Calculated properties

a free-standing (111) film of 6 cation layers cut from monoclinic (P21/c) Hf0.5Zr0.5O2, Hf and Zr in alternate planes, bare, doped with 1 Si for Hf per 49 Å² cell, dopants in the middle layers by r2SCAN+rVV10 (remark: not checked against measurements) → solution energy (taking up α-cristobalite and giving off monoclinic HfO2) 2.155 eV per Si, magnitude of the change on doping in the vacuum-level step 0.43 eV